Li11Mg6Al15As4Se8S20 (P-42m)
functional: r2SCAN meta-GGA
theoretical gap's slope with the logarithm of the volume: 1.07 eV
gap's slope with pressure: -20.9 meV per GPa
theoretical least direct gap's slope with the logarithm of the volume: 0.83 eV

TiAs2O5 (P21/c)
functional: r2SCAN meta-GGA
theoretical gap's slope with the logarithm of the volume: 0.83 eV
theoretical least direct gap's slope with the logarithm of the volume: 0.70 eV